Simulation summary

- a free-standing (110) film of 8 cation layers cut from monoclinic (P21/c) Hf0.5Zr0.5O2, Hf and Zr in alternate planes, with 3 × (O replaced by NH) on each face per 38 Å² cell: HSE06 on r2SCAN+rVV10 geometries (remark: this method missed its lab check; sensitive to the arrangement of H; the k-mesh can miss a band edge) ionization energy from the bulk VBM averaged over both surfaces 6.00 eV